Calculated properties

Formula & Space group & Functional & V/N [A^3/atom] \\
\hline
Mo$_{2}$As$_{2}$P & Cm & MACE-MPA-0 (machine-learned potential) & 16.7 \\